DFT results

CuAg2Ni3O6 (C2/m) by r²SCAN (remark: doubtful) -> K0 175 GPa
orthorhombic Mn4CN (Fdd2, no. 43) by GGA-PBEsol -> K0 219 GPa
tetragonal Ti2Au3 (P4/nmm, no. 129) by GGA-PBEsol -> K0 171 GPa
hexagonal ordered Hf2Se0.5S0.5 (P-6m2, no. 187) by GGA-PBEsol -> K0 135 GPa
monoclinic HgBiOS (C2, no. 5) by GGA-PBEsol -> K0 38 GPa
orthorhombic Cs2CuCl (Cmcm, no. 63) by PET-MAD-S 1.6 (machine-learned potential) -> K0 11 GPa
tetragonal MgIn2S4 (P-42m, no. 111) by GGA-PBEsol -> K0 36 GPa
triclinic MgZrPbO5 (P-1, no. 2) by GGA-PBEsol -> K0 138 GPa
tetragonal HfTi2AlB (P4/mmm, no. 123) by HSE -> K0 140 GPa
Sr2HFCl2 (P-4m2) by optPBE-vdW -> K0 46 GPa
triclinic Li2MgGeSe3S (P1, no. 1) by GGA-PBEsol -> K0 36 GPa
HfZn3 (Pm-3m) by GGA-PBEsol -> K0 114 GPa
orthorhombic Sn2HfSiO8 (Cmmm, no. 65) by GGA-PBEsol -> K0 217 GPa
monoclinic In2Al4As3PSb2 (C2, no. 5) by PET-MAD-S 1.6 (machine-learned potential) -> K0 60 GPa
AgPSe (Pnma) by PET-OMAD-S (machine-learned potential) -> K0 58 GPa
cubic ScPdNi4 (F-43m, no. 216) by SG4 -> K0 186 GPa